Simulation summary

ordered Mo0.5W0.5S2 (Cm), free-standing 2D crystal, 1 layer by HSE06@PBE => CBM depth below vacuum 3.62 eV
AlInI6O18 (P3) by DFT (LDA) (remark: doubtful: it includes the strain energy of another functional's geometry) => enthalpy of mixing ΔH_mix from the P63 end members AlI3O9 and InI3O9 5.891 meV/atom
Ta3SrC6 (R3m) by DFT (PBE) => volumetric mass density 9.277 g/cc, average nearest-neighbor distance ⟨d_NN⟩ 1.739 angstrom, a-axis length 11.44 angstrom, c-axis length 3.331 angstrom, mean separation ⟨d⟩ between tantalum and its 6 closest neighbors 2.235 angstrom
AlIn2B3N6 (P31m) by DFT (LDA) => V/N 9.3 A^3/atom
galena (PbS) (Fm-3m), (110) surface, 14.6 Å film by DFT (r2SCAN) (remark: doubtful: it includes the strain energy of another functional's geometry) => surface formation energy 0.50 J/m^2
Lu2TaNbO8 (P2) by DFT (PBE) => formation enthalpy -3.26 eV atom⁻¹
Sn3Ge2Si (P3m1), N dopant on a Si site, 1 in 4 by DFT (PBE) => density of states N(E) averaged over approximately E_F ± 0.4 eV 0.195 states/eV per atom
Co (Fm-3m), (111) surface, 10.0 Å film by DFT (PBEsol) => magnetic moment 1.67 μ_B/atom